Simulation summary

According to r²SCAN, Ir7Co in Fm-3m has a density of states within about 0.2 eV of the Fermi level of 0.773 states/eV per atom, a spin polarisation near the Fermi level of -7.83 % and a largest spin moment on one atom of 2.270 μB.
According to TASK, Ni3IrCo5 in P31m has a density of states within about 0.2 eV of the Fermi level of 0.907 states/eV per atom, a spin polarisation near the Fermi level of -68.38 % and a largest spin moment on one atom of 1.953 μB.